{"formula": "ZnInGaO4", "sg": "R3m", "case": "Ce on Zn's site, ordered model, charge +2", "xc": "hybrid DFT (HSE06)", "remark": "its small supercell probably lowers the symmetry", "Ce self-force constant along the softest principal axis [eV/Å²]": 20.2, "middle eigenvalue of the on-site force-constant matrix of Ce [eV/Å²]": 20.4, "on-site force constant of Ce along the stiffest direction [eV/Å²]": 25.3}